We ran evGW0@r2SCAN on orthorhombic Ca$_{2}$Hf$_{2}$S$_{3}$O$_{3}$ [Fmm2] and found that its calculated minimum direct band gap is 3.356 eV.
When monoclinic Hf$_{5}$Se$_{3}$S [Cm] (cell parameters taken from Ti$_{5}$Se$_{3}$S) is calculated with LDA, the N(E) within ~0.2 eV of E$_{F}$ is 0.471 states/eV per atom.
When orthorhombic LaBi$_{2}$ [Cmcm] is calculated with GGA-PBEsol, the cell volume per atom is 30.8 Å^3/atom.
We ran rigid-ion Morse (force field) on orthorhombic Mg$_{2}$Zn$_{5}$O$_{7}$ [Imm2] (Imm2 atomic arrangement with 48% mixed pairs) and found that its cell volume per atom is 11.8 Å^3/atom.
When VWO5 [C2/c] is calculated with GGA-PBEsol, the ΔE$_{f}$ is -2.28 eV/atom.
We ran LDA on CuGa2PS2 [I-4m2] (+4.5% uniaxial strain along [001], other dimensions held) and found that its strain energy per atom is 14.78 meV/atom and its σ$_{uniaxial}$ (tensile > 0) is 5.523 GPa.
When monoclinic Li$_{2}$CdSiS$_{3}$Te [Cm] is calculated with PET-MAD-S 1.6 (machine-learned potential), the ΔE$_{f}$ is -1.01 eV/atom.
When rhombohedral Ba$_{3}$Cr$_{2}$O$_{8}$ [R$\bar{3}$m] (biaxially strained by +1.5% in the (10$\bar{1}$0) plane) is calculated with MS-PBEl, the magnetization M is 0.15 μ_B/atom.
When orthorhombic TaRuCoAl [Pmmm] (cell parameters taken from TaRuCoCu) is calculated with PBEsol+DMFT, the largest local d moment surviving at long times in the paramagnet is 0.105 μ_B, the highest instantaneous on-site magnetic moment of the d electrons is 1.444 μ_B and the quasiparticle mass enhancement is 1.157.
We ran HSE on tetragonal Au$_{3}$Ag [I4/mmm] and found that its elastic constant C$_{13}$ is 118.7 GPa, its elastic constant C$_{33}$ is 152.5 GPa, its elastic constant C$_{44}$ is 40.06 GPa, its ν (Hill average) is 0.399, its longitudinal wave velocity of the polycrystalline aggregate is 3.187 km/s and its transverse sound velocity v$_{t}$ of the polycrystalline aggregate is 1.305 km/s.
When cubic Sr$_{2}$ZrTaO$_{6}$ [Fm$\bar{3}$m] is calculated with r²SCAN, the ΔE$_{f}$ is -3.34 eV/atom.
When orthorhombic CdZn$_{3}$S$_{2}$Se$_{2}$ [Cmm2] is calculated with MACE-MPA-0 (machine-learned potential), the cell volume per atom is 23.4 Å^3/atom.
When MoAl4 [I4/m] is calculated with HSE (remark: doubtful: the cell is unstable against strain in DFT), the elastic constant C$_{11}$ is 74.04 GPa, the elastic constant C$_{12}$ is 228.9 GPa, the elastic constant C$_{13}$ is 88.66 GPa, the elastic constant C$_{33}$ is 220.8 GPa and the elastic constant C$_{44}$ is 33.26 GPa.
When monoclinic Ba$_{5}$YC$_{6}$ [C2/m] is calculated with GGA-PBEsol, the N(E) within ~0.4 eV of E$_{F}$ is 1.137 states/eV per atom.
When orthorhombic MoS$_{3}$ [Pnma] is calculated with r²SCAN, the calculated minimum direct band gap is 1.323 eV.
We ran r2SCAN+D4 on AgH2OCl [Pmma] (+2% biaxial strain in the (001) plane) and found that its median energy of optical transitions is 9.262 eV, its strain energy per atom is 0.802 meV/atom and its mean biaxial stress (tension positive) is 0.571 GPa.